{"formula": "NiAs-type MoN", "sg": "P63/mmc, hexagonal", "case": "+5.4% shear strain between [11-20] and [1-100]", "xc": "MS2", "mean density of states in a window of roughly ±0.2 eV centred on EF [states/eV per atom]": 0.478, "mean carrier speed at the Fermi energy [10⁵ m/s]": 6.778}
{"formula": "Ti2V2Si2C", "sg": "Cm, monoclinic", "case": "at 9 GPa", "xc": "DFT (PBEsol)", "mean density of states in a window of roughly ±0.2 eV centred on EF [states/eV per atom]": 0.640}
{"formula": "Zr3C2", "sg": "P4/mbm, tetragonal", "xc": "DFT (PBEsol)", "mean density of states in a window of roughly ±0.2 eV centred on EF [states/eV per atom]": 0.550, "Voigt–Reuss–Hill shear modulus [GPa]": 114.8, "aggregate Young's modulus Y (VRH) [GPa]": 284.7, "elastic stiffness coefficient c11 [GPa]": 367.7, "elastic stiffness coefficient c12 [GPa]": 83.89, "elastic stiffness coefficient c13 [GPa]": 100.6}
{"formula": "theta-TaN", "sg": "P-6m2, hexagonal", "case": "+2.25% shear strain between [1-100] and [11-20]", "xc": "HSE06 hybrid DFT", "mean density of states in a window of roughly ±0.2 eV centred on EF [states/eV per atom]": 0.018, "strain energy Es [meV/atom]": 4.091, "shear stress [GPa]": 5.562}
{"formula": "MnCo2Zn3", "sg": "Cmmm", "case": "+0.5% biaxial strain in the (001) plane", "xc": "r2SCAN meta-GGA", "mean density of states in a window of roughly ±0.2 eV centred on EF [states/eV per atom]": 0.486, "electron spin polarization in an energy window around EF [%]": -50.35, "largest atomic spin magnetic moment [μ_B]": 3.453}
{"formula": "Au4Cu3Hg", "sg": "I4/mmm", "case": "on the lattice of Au4Cu3Zn", "xc": "r2SCAN meta-GGA", "mean density of states in a window of roughly ±0.2 eV centred on EF [states/eV per atom]": 0.270}
{"formula": "Na2Li2TaO4", "sg": "C2/m", "xc": "optB88-vdW", "mean density of states in a window of roughly ±0.2 eV centred on EF [states/eV per atom]": 0.221}
{"formula": "Zr2Ta3NbN2", "sg": "P4mm", "case": "+1.6% biaxial strain in the (001) plane, other dimensions held", "xc": "PBEsol+SOC", "mean density of states in a window of roughly ±0.2 eV centred on EF [states/eV per atom]": 0.650}
{"formula": "PuOs2Si2", "sg": "I4/mmm, tetragonal", "xc": "mBEEF", "mean density of states in a window of roughly ±0.2 eV centred on EF [states/eV per atom]": 1.373, "electron spin polarization in an energy window around EF [%]": 57.82, "largest atomic spin magnetic moment [μ_B]": 5.151}
{"formula": "Co2Al3", "sg": "P-3m1, trigonal", "case": "on the lattice of Co2Ga3", "xc": "HSE06 hybrid DFT", "mean density of states in a window of roughly ±0.2 eV centred on EF [states/eV per atom]": 0.507}
{"formula": "GeSi8C", "sg": "R3m, rhombohedral", "case": "-4.5% uniaxial strain along [11-20]", "xc": "GFN1-xTB (tight binding)", "remark": "doubtful: this method may have relaxed the cell to another structure than the given one", "mean density of states in a window of roughly ±0.2 eV centred on EF [states/eV per atom]": 0.104, "strain energy Es [meV/atom]": -4.565, "σ (uniaxial, tension positive) [GPa]": -3.512}
{"formula": "Sn2GeSiN4", "sg": "I-42m, tetragonal", "xc": "DFT (PBEsol)", "mean density of states in a window of roughly ±0.2 eV centred on EF [states/eV per atom]": 0.352}